With LAK on r2SCAN geometries, we obtain for a Zn atom (bonded to 4 O at 1.91 to 2.05 Å) in amorphous InGaZnO4 (cooled at 270 K/ps) (defect-free, quenched sample 4) (remark: such values missed their lab check; a learned potential made the glass) a ⁶⁷Zn quadrupolar coupling constant C_Q of 21.7 MHz.